crystal & symmetry & system & functional & remark & result \\
\hline
zirconium aluminum carbide ZrAl$_{4}$C$_{4}$ & No. 164 & S interstitial defect & r2SCAN meta-GGA & - & E$_{bind}$ (single S interstitial) -2.75 eV; relaxation volume of one S interstitial 23.2 Å³; change in total magnetic moment of the cell on adding one S atom 0.00 μ_B \\
CuGaTeSe & I212121 & P on Te's site & the study of a defect (r²SCAN+rVV10, against HSE06's band edges) & - & defect formation energy (DFE) with E$_{F}$ at the center of the band gap, under defect-favoring growth conditions 0.22 eV \\
Ni2ZrGe & Pnma & - & r2SCAN meta-GGA & - & formation energy from the elements -0.60 eV per atom \\
gadolinium scandium oxide Gd$_{3}$ScO$_{6}$ & No. 36 & - & r2SCAN meta-GGA & - & bulk modulus K 141 GPa \\
lanthanum niobium oxide LaNb$_{2}$O$_{6}$ & No. 2 & - & r2SCAN meta-GGA & - & bulk modulus K 118 GPa \\
silver technetium fluoride Ag$_{6}$TcF$_{12}$ & No. 148 & - & r2SCAN meta-GGA & - & max. atomic moment 1.67 μ_B; magnetisation μ$_{0M}$ 0.04 T; unsigned degree of spin polarisation at E$_{F}$ 100 %; ferromagnetic stabilization energy relative to the lowest competing magnetic order 53 meV per magnetic atom \\
yttrium indium telluride YIn$_{2}$Te$_{4}$ & No. 166 & - & r2SCAN meta-GGA & - & bulk modulus K 24 GPa \\
Mg12Cd4Te15Se & R3m & (11-20) surface & r2SCAN meta-GGA & - & surface energy σ 0.36 J/m^2 \\
zirconium indium nitride Zr$_{2}$In$_{2}$N & No. 164 & - & r2SCAN meta-GGA & - & magnetic moment per atom 0.00 μB per atom \\
Zr$_{15}$PoO$_{32}$ & No. 1 & - & r2SCAN meta-GGA & - & bulk modulus K 188 GPa \\
Zr-Cu-Bi compound Zr$_{5}$CuBi$_{3}$ & No. 193 & (21$\bar{3}$0)-oriented surface & r2SCAN meta-GGA & - & workfunction 3.92 eV \\
Li-Cu compound LiCu$_{3}$ & No. 139 & (112)-oriented surface & r2SCAN meta-GGA & - & surface energy σ 1.22 J/m^2 \\
LaBN$_{2}$ & No. 2 & - & HSE06 hybrid DFT & - & calculated E$_{g}$ 3.26 eV \\
wurtzite-derived MoZn$_{3}$N$_{4}$ & - & - & r²SCANh & - & formation energy from the elements -0.36 eV per atom \\
BiAgP$_{2}$Se$_{6}$ & No. 148 & (0001)-oriented surface & the study of adsorption in HSE06 (starting from r²SCAN+rVV10's structures) & - & hybrid-DFT (HSE06) adsorption energy for *H 1.21 eV \\
titanium ruthenium oxide TiRu$_{7}$O$_{16}$ & No. 71 & - & r2SCAN meta-GGA & - & formation energy from the elements -1.44 eV per atom \\
Th2PdZn16 & R3m & - & r2SCAN meta-GGA & - & shear modulus G 62 GPa; tensile modulus 155 GPa \\
uranium cobalt arsenide UCoAs$_{2}$ & No. 129 & (102)-oriented surface & r2SCAN meta-GGA & - & meta-GGA (r2SCAN) adsorption energy for *O -2.39 eV; meta-GGA (r2SCAN) adsorption energy for *C 2.95 eV; r²SCAN adsorption energy difference ΔE_C* − ΔE_O* 5.34 eV \\
zirconium aluminum carbide Zr$_{3}$Al$_{3}$C & No. 227 & P interstitial defect & r2SCAN meta-GGA & with one C atom pushed out of its site & relaxation volume of one P interstitial 16.7 Å³ \\
strontium cerium tantalum oxide Sr$_{2}$CeTaO$_{6}$ & No. 12 & - & r²SCAN+rVV10 & - & bulk modulus K 141 GPa \\
Be$_{2}$SeS & No. 115 & - & r²SCANh & - & calculated direct gap E$_{g}$^dir 3.75 eV; calculated band-gap energy (incl. SOC) 3.42 eV; D$_{calc}$ 3.41 g/cm3; decomposition energy (negative if stable) 16 meV atom⁻¹ \\
lithium thulium telluride LiTmTe$_{2}$ & No. 164 & (0001)-oriented surface, different surface termination & r²SCAN+rVV10 & may be polar & surface energy σ 0.94 J/m^2 \\
Cs2HfO3 & Cmcm & - & HSE06 hybrid DFT & - & cell volume per atom 21.7 Å3/atom \\
Hf-Cr-Al compound HfCrAl$_{6}$ & No. 123 & - & r2SCAN meta-GGA & - & RMS Fermi velocity v$_{F}$,rms 4.97 10⁵ m/s; a-axis plasma energy ħω_p 4.19 eV; unscreened plasma frequency along b 4.19 eV; unscreened plasma frequency along c 2.24 eV \\